Calculated properties

At the HSE06 level, the Mg_Hf-La_Hf complex in ordered Hf0.5Zr0.5O2 (Pc) (polar orthorhombic phase, Hf and Zr in alternate (001) planes, charge 0, spin 1/2, about C1 symmetry, nucleus: Hf with 8 O at 2.04 to 2.58 Å, 2.58 Å from the atom with the most spin) (remark: a lower, rearranged state exists; the isotropic part lacks core polarization) shows a ¹⁷⁷Hf Fermi contact hyperfine interaction of -11.1 MHz and a ¹⁷⁷Hf anisotropic hyperfine parameter b (A∥ = a + 2b) of -0.49 MHz.